First-principles data

At the LDA level, FeRuCuAl3 in I4/mmm shows an electronic DOS in a window of about ±0.4 eV centered on the Fermi energy of 0.702 states/eV per atom.
At the HSEsol level, FeS in P63/mmc (remark: doubtful) shows a theoretical lowest direct band-gap energy E$_{dir}$ of 0.651 eV. In experiments on FeS (P-62c), the band gap is 0.1 eV (p-type).
At the HSE level, hexagonal BaSn$_3$O$_4$ in P$\bar{6}$2c, hexagonal shows a theoretical electronic band gap of 2.6 eV.
According to GGA-PBEsol, InGaPAs in Pmm2 (-3.6% uniaxial strain along [001]) has an E$_{strain}$ of 6.468 meV atom⁻¹ and a uniaxial stress σ (positive in tension) of -2.224 GPa.